Simulation summary

At the PBEsol on HSE06 geometries level, a substitutional vanadium impurity at the silicon site complexed with a substitutional aluminum impurity at the silicon site in 4H-SiC (4H polytype, charge -1, spin 1/2, on the hexagonal site of Si and the quasi-cubic site of Si, about Cs symmetry, nucleus: V with 4 C at 1.92 to 1.98 Å, part of the defect and with the most spin) (remark: transition-metal guests' couplings missed their lab check; the orbital term is left out, and may be large) shows an isotropic ⁵¹V hyperfine coupling a of -59.4 MHz and an axial ⁵¹V hyperfine coupling b (A∥ = a + 2b) of -81.6 MHz.
At the PBEsol on HSE06 geometries level, the vanadium interstitial in zinc-blende Si₀.₅Ge₀.₅ (an ordered alloy, charge +1, spin 2, about Td symmetry, nucleus: V with 4 Si at 2.51 Å and 6 Ge at 2.80 to 2.82 Å, part of the defect and with the most spin) (remark: transition-metal guests' couplings missed their lab check; the ground state is unsure; not a gapped ground state in this method; the orbital term is left out, and may be large) shows an isotropic ⁵¹V hyperfine coupling a of -43.6 MHz and an axial ⁵¹V hyperfine coupling b (A∥ = a + 2b) of 0.00 MHz.